Simulation summary

PBEsol run on Rb₂VBr₆ (Fm3̄m, No. 225), neutral rubidium self-interstitial, 36-atom cell, μi = μi(pure element) finished: defect formation energy = -1.59 eV
SevenNet-0+D3(BJ) (machine-learned potential) run on CaMn2NAs (Cmcm), neutral As vacancy, 30-atom cell, from the pure elements finished: defect formation energy = 2.40 eV
r2SCAN run on In₃AlAs₂Sb₂ (R3m, No. 160), magnesium atom occupying an indium lattice site (next to 4 Sb), Mg doping level: 8.33% finished: lattice constant a = 4.369 Å, lattice constant c = 43.68 Å, mean distance from the doped site to its 4 nearest neighbours = 2.729 Å, change in volume per atom = -0.780 %
HSE06 run on Mn₂AlSi(110) surface (P4/mmm, No. 123), t_film = 8.1 Å finished: net moment = 1.67 μB/atom
r2SCAN run on VCo₄Al₅(101) surface (P4/mmm, No. 123), t_film = 5.5 Å (remark: doubtful) finished: work function = 3.96 eV
r2SCAN run on PtAu₂Sn₃ (R3̄c, No. 167), gallium atom occupying a tin lattice site, 1 in every 12 substituted finished: density of states within about 0.4 eV of the Fermi level = 0.358 states/eV per atom
PBEsol run on Co₂CuAl₃(110) surface (P4/mmm, No. 123), t_film = 4.0 Å finished: work function = 4.74 eV
r2SCAN run on VPt3 (Pm-3m), Mg substituting for Pt, 1 in 24 finished: density of states within about 0.4 eV of the Fermi level = 0.798 states/eV per atom, spin polarisation near the Fermi level = 68.46 %, net spin moment of the cell = 11.81 μB, largest spin moment on one atom = 1.831 μB
r2SCAN run on PdAu₃Al (C2/m, No. 12), neutral antisite palladium on the gold sublattice (next to 1 Al, 7 Au and 4 Pd), 30-site supercell finished: density of states within about 0.4 eV of the Fermi level = 0.300 states/eV per atom
PBEsol run on Ba₂SrWO₆ (C2/m, No. 12), phosphorus atom occupying an oxygen lattice site (5-fold site), 1 in every 24 substituted finished: substitution energy = 6.46 eV
r2SCAN run on Nb2Fe3Co (R-3m), Pd substituting for Co, 1 in 4 finished: density of states within about 0.4 eV of the Fermi level = 1.045 states/eV per atom, spin polarisation near the Fermi level = 10.36 %, net spin moment of the cell = 35.91 μB, largest spin moment on one atom = 2.666 μB
PBEsol run on BaY₂Ag₃ (P4/mmm, No. 123) finished: calculated band gap = 0.00 eV
r2SCAN run on MgScZr₂C (P4/mmm, No. 123), nitrogen atom occupying a carbon lattice site, 1 in every 6 substituted finished: substitution energy = -2.16 eV
PBEsol run on Cd3Pb5Sn2Se4Te6 (C2) finished: energy of formation = -0.36 eV/atom
vdW-DF2 run on Y₄InSnC₂(112̄0) surface (P6̄m2, No. 187), t_film = 7.1 Å finished: calculated band gap = 0.00 eV
LDA run on Cd₂SSe (P4̄m2, No. 115), bromine atom occupying a selenium lattice site, 1 in every 8 substituted finished: calculated widest gap near the Fermi level = 0.446 eV, calculated gap between filled and empty levels = 0.000 eV